Computed values

## amorphous indium-zinc oxide (1:5 In:Zn), O atom (bonded to 2 In and 2 Zn; 3.68 Å from the defect) at an O vacancy (charge 0; the missing O was bonded to 1 In and 3 Zn; nearest metals Zn at 1.7 Å, Zn at 1.8 Å, Zn at 2.1 Å, In at 2.2 Å and Zn at 2.9 Å)
HSE06 on r2SCAN geometries results
remark: such values missed their lab check; a learned potential made the glass; it may ionize in a larger cell
quadrupole coupling C_Q of ¹⁷O: -3.40 MHz

## a-MoO₃ with 4.1 OH/nm² (Mo native oxide model), reaction C2H5O* → C2H4O + H* at a full inhibitor layer of ethanol (bound by EtOH + OH* → C2H5O* + H2O; 3.4 per nm²), 1.46 nm² surface unit cell
transition-state theory on HSE06-D3(BJ)//r2SCAN+rVV10 results
remark: r2SCAN+rVV10 missed its lab check on layers' densities and losses; an upper limit; from a constrained structure, not a true saddle; one patch of a glass that a learned potential made; the loss may only thin the layer; with estimated vibrations
log10 of the net rate per site in s⁻¹, ignoring competing reactions (150 °C): -0.6
log10 of the net rate per site in s⁻¹, ignoring competing reactions (250 °C): 2.1
log10 of the net rate per site in s⁻¹, ignoring competing reactions (350 °C): 3.9
log10 of the net rate per site in s⁻¹, ignoring competing reactions (450 °C): 5.3